DFT results

formula	system	theory	remark	valence-band maximum relative to that of the wurtzite phase, aligned at the anions [eV]	ΔCBM vs. wurtzite, anion alignment [eV]
GaN in the flat-layer P6_3/mmc-type hexagonal structure (planarity imposed), with Ca on 8.33% and Nb on 4.17% of cation sites	σ = 0, single SQS configuration, Ga42Ca4Nb2N48	HSE06 on r2SCAN+rVV10 geometries	not checked against measurements	0.31	-0.01